Calculated properties

Q: What does PBEsol ΔSCF on r2SCAN+rVV10 geometries give for an N atom (in a molecule with no bond to the surface; bonded to H, N and C; accepting an H bond from O, donating an H bond to O) of intact adsorbed MeNHNH2 on α-cristobalite SiO<sub>2</sub> (101) with silanol number α<sub>OH</sub> = 4.9 nm⁻² (single silanols) (coverage 0.61 per nm²) (remark: its lab check passed, but had no case like this)?
A: The E<sub>B</sub>(N 1s) (adsorbate-free surface E<sub>vac</sub> = 0, calibrated to one experimental line) is 406.36 eV.

Q: What does r²SCAN give for a free-standing 1.83 nm thick (100) film of Al2 Sc1 (Fd-3m) (19 atomic layers, both faces Al-terminated, 300 K, current along the less conductive in-plane <110> axis, by projection on atomic spheres)?
A: The layer-resolved ballistic conductance fraction (layer 19 from the top, Al plane) is 2.1 %.

Q: What does PBEsol (partly with r2SCAN force constants) + T-matrix and Boltzmann transport give for a Ti atom occupying a Mg lattice site in periclase (MgO) (charge +1, 1 unpaired electron, no free-carrier scattering, 1e20 defects/cm³) (remark: the same calculation in r2SCAN missed its lab check on dopants that give free carriers; the defect's scattering is probably a little low; leaves out scattering by the defect's spin or reorientation; sensitive to a small gap between the defect's levels)?
A: The reduction in lattice thermal conductivity at 300 K is 12 % and the additional thermal resistivity at 300 K is 2.5 m K/kW.

Task: estimate the LC-ωPBE-D3(BJ)/SMD//B3LYP-D4 result for the aqueous cleavage of the Ge-Si bond of GeH2-Si on an edge of a ten-atom cage cut from silicon and capped with H, as on a (100) face, with Si elsewhere (a cluster model of SiGe) by OH⁻ (3 further explicit waters, etchant at 1 mol/L, direct path with no adduct) (remark: this method missed its lab check; ωB97M-V's barriers for Ge and SiGe are far above those from measured etch rates).
Answer: Gibbs free energy barrier at 25 °C (largest rise from the reactants or any preceding minimum) 131.5 kJ mol⁻¹ and per-bond log10 TST rate (rate in s⁻¹) for 1 M etchant at T = 25 °C -10.2

Q: What does HISS + one-dimensional multiphonon theory with HSE06 coupling give for C on O's site in HfO2 (Pca21) (on the O site with 3 Hf neighbours at a mean 2.10 Å, net spin 1 μB at charge +1 and 0 μB at charge 0, in a metastable form at charge +1) (remark: other routes probably dominate; depends on where the coupling is taken; such values missed their lab check badly, and real capture can be far faster)?
A: The σ<sub>n</sub> (direct multiphonon, 300 K, q = +1) is 1e-23 cm².

Task: estimate the DD-RSH-CAM result for a Mg atom occupying a Ti lattice site in rhombohedral BaTiO<sub>3</sub> (remark: this charge state isn't settled).
Answer: nearest-neighbor Mg-O distance (charge state +2) 1.94 Å and displacement of Mg from the lattice site in charge state +2 0.35 Å

Q: What does r2SCAN+rVV10//rev-vdW-DF2 give for BF* + * → B* + F* on Ir(100), with * a surface site (remark: not checked against measurements)?
A: The ΔE<sub>rxn</sub> (species adsorbed separately) is 1.08 eV.

Task: estimate the PBEsol on HSE06 geometries result for a Ga atom occupying a Zr lattice site complexed with a Sc atom occupying a Zr lattice site in monoclinic ZrO<sub>2</sub> (charge -1, spin 1/2, about C1 symmetry, nucleus: O with 1 Ga at 1.92 Å and 2 Zr at 2.03 to 2.15 Å, 2.73 Å from the atom with the most spin) (remark: this charge is never the stable one).
Answer: isotropic hyperfine parameter a for ¹⁷O -3.71 MHz, electron–nuclear dipolar coupling constant T for ¹⁷O (A∥ = A<sub>iso</sub> + 2T) -8.26 MHz, e²qQ/h for ¹⁷O -1.84 MHz and Voronoi atomic spin population ρ 0.051 electrons

Q: What does BEEF-vdW on rev-vdW-DF2 geometries give for an ordered monolayer of the carboxylic acid C19H38O2 (R-COOH → RCOO* + H*, R = octadecyl, H* on a surface anion) on bare rutile TiO2(110) (5.23 molecules per nm², 2 per cell) (remark: not checked against measurements; sensitive to the slab's thickness; not every molecule is bonded to the surface; protons moved, so the layer isn't quite the equation's product)?
A: The grafting energy per molecule from the vapour onto the ungrafted surface (favourable when negative) is -2.10 eV.

Task: estimate the r2SCAN+rVV10 result for the reaction La-O + CH3OH → La-OCH3 + H-O of one molecule with one La-O bond in a-La<sub>2</sub>Si<sub>2</sub>O<sub>7</sub> (mean over 2 typical bonds) (remark: barely checked against measurements; a learned potential made the glass; probably about 0.2 eV too low, to judge by coupled cluster on molecules; the search is unsure in glasses with a metal; the molecule may have easier ways to react).
Answer: TS energy (relative to the isolated molecule and bare glass) 1.74 eV

Q: What does HSE06 give for an extra oxygen atom in an interstitial position near the SiO<sub>2</sub>/SiC(11-20) boundary (4H polytype) (0.8 Å into the amorphous SiO2 from interface 1, bonded to 2 Si at charge +1, bonded to 2 Si at charge -2) (remark: one site in one model; its rebonding leaves an atom further out short of a bond; the defect moves or rebonds away from this site; its depth differs with its charge; this method missed its lab check)?
A: The 0/-1 trap level above the valence band edge of 4H-SiC is 0.67 eV, the 0/-1 ionization level below the CBM of 4H-SiC is 2.47 eV, the 0/-1 trap level above the valence band edge of amorphous SiO<sub>2</sub> is 2.97 eV and the (0/-1) charge transition level below the CBM of amorphous SiO<sub>2</sub> is 4.50 eV.

Task: estimate the HISS result for H interstitial in amorphous In-Si-O (In:Si = 5:1) (155-atom sample no. 2, Fermi level at the conduction band minimum, against ½H2) (remark: a learned potential made the glass; not checked against measurements).
Answer: lowest defect formation energy over all sites, charge state +1 -1.30 eV and lowest formation energy over sites at charge -1, considering only hydride configurations at -1 0.11 eV